First-principles data

We ran r²SCAN+D3(BJ)-ATM on Cu2S [P43212] (+0.5% uniaxial strain along [110]) and found that its E$_{strain}$ is 0.085 meV per atom and its axial stress under uniaxial loading (tensile positive) is 0.383 GPa.
When AlAsGa$_{2}$N$_{2}$ [P3m1] (+3.6% uniaxial strain along [11-20]) is calculated with MACE-MPA-0 (machine-learned potential), the E$_{strain}$ is 6.237 meV per atom and the axial stress under uniaxial loading (tensile positive) is 3.882 GPa.